Calculations on Sr3Rh4Al12 [P6_3/mmc] with DFT (r2SCAN) yield a plasma frequency ωp of 2.09 eV, an rms electron group velocity at EF of 3.22 ×10⁵ m/s, a resistivity–mean free path product (ρλ) of 42.0 ×10⁻¹⁶ Ω m², a lowest plasma frequency ωp of 1.37 eV, a maximum plasma frequency of 2.36 eV and a best-axis ρλ of 34.0 ×10⁻¹⁶ Ω m².

With DFT (r2SCAN), we obtain for V2Ru3Zn [P4/mmm] a plasma frequency ωp of 3.42 eV, an rms electron group velocity at EF of 3.24 ×10⁵ m/s, a resistivity–mean free path product (ρλ) of 17.9 ×10⁻¹⁶ Ω m², a lowest plasma frequency ωp of 1.27 eV, a maximum plasma frequency of 4.09 eV and a best-axis ρλ of 12.5 ×10⁻¹⁶ Ω m².